Simulation summary

With PET-OMat-S (machine-learned potential), we obtain for orthorhombic ordered Al0.625Ga0.375N (C222) an energy of formation of -0.79 eV/atom. With DFT-LDA, we obtain for trigonal Zr2TaS2Se4 (P3m1) (remark: doubtful: it includes the strain energy of another functional's geometry) an energy of formation of -1.21 eV/atom.